Task: estimate the rev-vdW-DF2 result for CH$_{2}$CHCHCCH$_{2}$_ad → CH$_{2}$CCHCCH$_{2}$_ad + H_ad on PtSi (011) (Si-terminated, axes b < a < c) (remark: this method missed its lab check).
Answer: activation barrier from the adsorbed reactant 1.78 eV and energy of the transition state relative to the gas-phase reactant -1.13 eV

Q: What does r2SCAN+rVV10//rev-vdW-DF2 give for the reaction H2* → 2 H* on Ru(0001) precovered with 2.9 tmm per nm² (1.02 nm² cell, tmm: trimethylenemethane) (remark: the same calculation in rev-vdW-DF2 missed its lab check on clean surfaces' barriers; an adsorbed state may be short-lived)?
A: The activation barrier from the adsorbed reactant is 0.03 eV.

Q: What does RPBE//rev-vdW-DF2 give for the reaction cyclo[C(CH2CH3)(O)CCHCHCHCH]* → cyclo[C(CH2CH3)(O)CCCHCHCH]* + H* on Mo(321)?
A: The activation barrier from the adsorbed reactant is 0.78 eV.

Task: estimate the RPBE//rev-vdW-DF2 result for the reaction Rh(CH2CCH2)* → Rh* + CH2CCH2* on Si-terminated MnP-type RhSi(011) (axes b < a < c) (remark: a much lower path may exist).
Answer: activation barrier from the adsorbed reactant 1.16 eV

Task: estimate the optB88-vdW//rev-vdW-DF2 result for the reaction star-C4* → CCC* + C* on Si-terminated Mo3Si(110) (star-C4: three bare carbon atoms around a fourth) (remark: the same calculation in rev-vdW-DF2 missed its lab check; the surface itself rearranges).
Answer: activation barrier from the adsorbed reactant 0.30 eV

Task: estimate the r2SCAN+rVV10//rev-vdW-DF2 result for CCHCHC(O)CHC(a) → CHCHC(a) + CCHCO(a) on the rhodium (111) surface (remark: the same calculation in rev-vdW-DF2 missed its lab check; the slab's lower magnetic state isn't used).
Answer: activation barrier from the adsorbed reactant 0.98 eV

Q: What does RPBE//rev-vdW-DF2 give for the reaction cyclo[CH2CHCHCHCHCH]* → C6H6* + H* on Ni(111)?
A: The activation barrier from the adsorbed reactant is 0.48 eV.

Q: What does optB88-vdW//rev-vdW-DF2 give for the decomposition AlBrI$_{3}$* → AlI$_{3}$* + Br* over Al-terminated γ-TiAl(110) (remark: the same calculation in rev-vdW-DF2 missed its lab check; a reactant or product has no intact minimum)?
A: The activation barrier from the adsorbed reactant is 0.46 eV.

Task: estimate the RPBE//rev-vdW-DF2 result for Al(CH$_{3}$)$_{2}$Cl$_{2}$* → Al(CH$_{3}$)$_{2}$Cl* + Cl* on the Al-terminated Al$_{3}$Ti(110) surface (remark: the saddle is mainly another motion than the bond's breaking).
Answer: activation barrier from the adsorbed reactant 0.61 eV

Q: What does optB88-vdW//rev-vdW-DF2 give for *Al(CH$_{3}$CH(CH$_{2}$)CH$_{3}$)2Cl → *Al(CH$_{3}$CH(CH$_{2}$)CH$_{3}$)2 + *Cl over θ-CuAl$_{2}$(001) (Al-terminated) (remark: the same calculation in rev-vdW-DF2 missed its lab check)?
A: The activation barrier from the adsorbed reactant is 0.29 eV and the energy of the transition state relative to the gas-phase reactant is -1.46 eV.

Q: What does r2SCAN+rVV10//rev-vdW-DF2 give for dissociative splitting of N$_{2}$(ads) to 2 N(ads) over Si-terminated TaSi$_{2}$ (10-12) (remark: the same calculation in rev-vdW-DF2 missed its lab check)?
A: The activation barrier from the adsorbed reactant is 1.12 eV and the energy of the transition state relative to the gas-phase reactant is 0.71 eV.

Task: estimate the rev-vdW-DF2 result for the reaction Cu(Me-amd)* → Cu* + Me-amd* on Cu(111) (Me-amd: N,N'-dimethylacetamidinate) (remark: this method missed its lab check; the saddle has no imaginary mode on a rigid slab).
Answer: activation barrier from the adsorbed reactant 0.15 eV and energy of the transition state relative to the gas-phase reactant -2.85 eV

Q: What does r2SCAN+rVV10//rev-vdW-DF2 give for the reaction CH3CHCH* → CH2CHCH* + H* on Si-terminated IrSi(011) (axes b < a < c) (remark: the same calculation in rev-vdW-DF2 missed its lab check)?
A: The activation barrier from the adsorbed reactant is 1.05 eV.

Task: estimate the optB88-vdW//rev-vdW-DF2 result for the reaction Ru(tmm)(CO)2* → Ru(CO)2* + tmm* on Al-terminated RuAl(100) (tmm: trimethylenemethane) (remark: the same calculation in rev-vdW-DF2 missed its lab check; a bond is so stretched that an adsorbate may be little more than its pieces).
Answer: activation barrier from the adsorbed reactant 0.32 eV

Q: What does rev-vdW-DF2 give for the reaction CH3CH(CH2)OH* → CH3C(CH2)OH* + H* on Ir(111) (remark: this method missed its lab check)?
A: The activation barrier from the adsorbed reactant is 0.45 eV.

Task: estimate the r2SCAN+rVV10//rev-vdW-DF2 result for the elementary step CH$_{2}$C(C)NH$_{2}$* + * → CHC(C)NH$_{2}$* + H* on Co(0001) (remark: the same calculation in rev-vdW-DF2 missed its lab check).
Answer: activation barrier from the adsorbed reactant 0.70 eV

Q: What does r2SCAN+rVV10//rev-vdW-DF2 give for the elementary step *CH$_{3}$CH$_{2}$C → *CH$_{3}$CHC + *H on tetragonal-phase MoSi$_{2}$(110) with mixed Mo/Si termination (remark: the same calculation in rev-vdW-DF2 missed its lab check)?
A: The activation barrier from the adsorbed reactant is 0.61 eV.

Q: What does rev-vdW-DF2 give for the reaction Ta(HF)N* → TaN* + HF* on N-terminated ε-TaN(10-11) (remark: this method missed its lab check; a reactant or product has no intact minimum)?
A: The activation barrier from the adsorbed reactant is 0.34 eV.

Q: What does rev-vdW-DF2 give for Si$_{2}$H$_{6}$* dissociation to SiH$_{3}$SiH$_{2}$* + H* over Br-precovered (8.8 nm⁻²), Si-terminated C54-TiSi$_{2}$(111) (1.36 nm² cell) (remark: this method missed its lab check on clean surfaces' barriers; the surface itself rearranges; the layer has a lower arrangement that the search missed; the search may have missed a lower arrangement of the layer; may include a further rebuilding of the surface; the layer is metastable)?
A: The activation barrier from the adsorbed reactant is 1.41 eV.

Q: What does optB88-vdW//rev-vdW-DF2 give for the reaction Ni(CH3CH(CH3)NCHCHNC(CH3)CH3)* → Ni* + CH3CH(CH3)NCHCHNC(CH3)CH3* on Al/Ni-terminated NiAl(110) (remark: the same calculation in rev-vdW-DF2 missed its lab check; an earlier saddle may be higher; the saddle is mainly another motion than the bond's breaking)?
A: The activation barrier from the adsorbed reactant is 0.70 eV.

Q: What does r2SCAN+rVV10//rev-vdW-DF2 give for the reaction C2H2* → CHC* + H* on Al/Sc-terminated Al3Sc(111) (remark: the same calculation in rev-vdW-DF2 missed its lab check)?
A: The activation barrier from the adsorbed reactant is 1.52 eV and the energy of the transition state relative to the gas-phase reactant is -1.00 eV.

Q: What does r2SCAN+rVV10//rev-vdW-DF2 give for the elementary step CH$_{2}$N* → HCN* + H* on the Ni-terminated (100) surface of δ-Ni$_{2}$Si (axes b < a < c) (remark: the same calculation in rev-vdW-DF2 missed its lab check)?
A: The activation barrier from the adsorbed reactant is 0.70 eV.

Task: estimate the optB88-vdW//rev-vdW-DF2 result for the reaction NbCp(CO)4* → NbCp(CO)3* + CO* on Si-terminated NbSi2(10-12) (remark: the same calculation in rev-vdW-DF2 missed its lab check).
Answer: activation barrier from the adsorbed reactant 0.34 eV and energy of the transition state relative to the gas-phase reactant -1.16 eV

Q: What does rev-vdW-DF2 give for the reaction Al(CH3CH(CH2)CH3)(CH2CHCH2)* → Al(CH3CH(CH2)CH3)* + CH2CHCH2* on Al/Rh-terminated RhAl(110) (remark: this method missed its lab check)?
A: The activation barrier from the adsorbed reactant is 0.19 eV.

Q: What does r2SCAN+rVV10//rev-vdW-DF2 give for Hf(HBr)(NH)(a) → Hf(NH)(a) + HBr(a), HfN(100), Hf/N termination (remark: the same calculation in rev-vdW-DF2 missed its lab check; the program warned about an electronic state; a pose with a barely broken bond is lower; a lower path, on which other bonds change too, may exist; a reactant or product has no intact minimum)?
A: The activation barrier from the adsorbed reactant is 0.60 eV.

Q: What does optB88-vdW//rev-vdW-DF2 give for the reaction Ta(C2H5)Cl4* → Ta(C2H4)Cl4* + H* on Al-terminated Al3Ta(110) (remark: the same calculation in rev-vdW-DF2 missed its lab check; the barrier may be too low, as DFT didn't follow the whole path)?
A: The activation barrier from the adsorbed reactant is 0.63 eV.

Task: estimate the rev-vdW-DF2 result for Mo(NH)F* dissociation to Mo(NH)* and F* on the Mo/N termination of β-Mo$_{2}$N(001) (remark: this method missed its lab check).
Answer: activation barrier from the adsorbed reactant 1.32 eV

Task: estimate the r2SCAN+rVV10//rev-vdW-DF2 result for the dissociation of adsorbed SiHN(CH$_{3}$)$_{2}$ into adsorbed N(CH$_{3}$)$_{2}$ and SiH on the Si-terminated Mo$_{5}$Si$_{3}$(110) surface (remark: the same calculation in rev-vdW-DF2 missed its lab check).
Answer: activation barrier from the adsorbed reactant 1.09 eV

Task: estimate the r2SCAN+rVV10//rev-vdW-DF2 result for surface decomposition of Al(CH$_{2}$CHCH$_{2}$)* to Al* + CH$_{2}$CHCH$_{2}$* on the mixed Al/Ir termination of IrAl(110) (remark: the same calculation in rev-vdW-DF2 missed its lab check).
Answer: activation barrier from the adsorbed reactant 0.74 eV